First-principles data

compound	space group	case	functional	remark	result	experiment
RbAgBr3	I4/mmm	-	HSEsol	-	density 4.75 g/cm³; energy above competing phases 12 meV/atom	-
BaMn2PuO6	P4/mmm	-	r2SCAN+U	-	volume 11.9 Å³/atom	-
ErOF	P4/nmm	-	r2SCAN	-	volume 11.2 Å³/atom	-
CsCoCrCl6	F-43m	-	r2SCAN+U	-	largest atomic moment 2.85 μB; magnetisation 0.30 T; lead of parallel spins over the best other order 16 meV per magnetic atom	-
Ti3W2Mo4C9	R-3m	-	r2SCAN	-	volume 10.2 Å³/atom	-
Au2Ti4N3	P-3m1	-	r2SCAN	-	density 9.56 g/cm³; energy above competing phases 31 meV/atom; cohesive energy 5.86 eV/atom; states at Fermi level 0.56 per eV per atom	-
Si5As3H	C2/m	gap: G0W0, wavelength: 589, thickness: 500	r2SCAN+rVV10 with independent particles and G0W0's gap, at long wavelengths	-	long-wave refractive index by independent particles 2.97; long-wave birefringence by independent particles 0.284	-
KBiTi2O6	Amm2	-	r2SCAN	-	calculated least direct gap 3.34 eV	K0.5Bi0.5TiO3 (alloy, P4mm): optical gap 3.01 eV (ceramic, direct-gap Tauc plot, UV-visible Tauc plot)
ordered PSe0.5S0.5	Cc	-	r2SCAN+D4	-	volume 29.1 Å³/atom	-
wurtzite AlAs	P63mc	-	HSE06	-	calculated least direct gap 2.56 eV	AlAs (zinc blende, F-43m): smallest direct gap 3.03 eV (300 K)
CrNi6Si	P4/mmm	NM calculation	r2SCAN	-	density 8.55 g/cm³; cohesive energy 4.62 eV/atom; states at Fermi level 0.99 per eV per atom	-
K2SiBr6	Fm-3m	-	r2SCAN+rVV10	-	density 3.72 g/cm³; energy above competing phases 65 meV/atom; cohesive energy 3.04 eV/atom	-
SmZrF7	P21	-	PBE	4f moments left out	magnetic moment 0.00 μB/atom	-
MoCl2	C2/m	-	r2SCAN+U+rVV10	-	calculated least direct gap 3.54 eV	-
α-ThSi2-type LaSi2	-	-	r2SCAN	-	calculated band gap 0.00 eV	band gap 0 eV (tetragonal, a metal, no gap)
Ce4Rh12Si	Im-3m	-	r2SCAN	-	magnetic moment 0.00 μB/atom	-
Fe5Rh3O12	P1	-	r2SCAN+U	-	volume 10.4 Å³/atom	-
RhPtAg2Cd4	P4/mmm	-	r2SCAN	-	density 11.42 g/cm³; energy above competing phases 29 meV/atom; cohesive energy 2.83 eV/atom; states at Fermi level 0.41 per eV per atom	-
Rb2MnS2	Ibam	-	r2SCAN+rVV10	-	formation energy -1.34 eV/atom	-
Li2BaSe2	I4/mmm	-	the RPA on the volume (on PBEsol's orbitals)	-	volume by the RPA 22.68 Å³ per atom	-
Ni5ZnB4	C2/m	-	PBE	-	formation energy -0.27 eV/atom	-
YCo5	Imma	-	r2SCAN	-	density 7.70 g/cm³; energy above competing phases 12 meV/atom; cohesive energy 4.71 eV/atom; states at Fermi level 0.73 per eV per atom	YCo5 (CaCu5 type, P6/mmm): density 7.618 g/cm³ (X-ray density)
Ti7O9	P-6	-	PBE	-	formation energy -2.74 eV/atom	-
CsIr2SnAs	I4mm	-	r2SCAN	-	density 8.86 g/cm³; energy above competing phases -4 meV/atom; cohesive energy 4.63 eV/atom; states at Fermi level 0.20 per eV per atom	-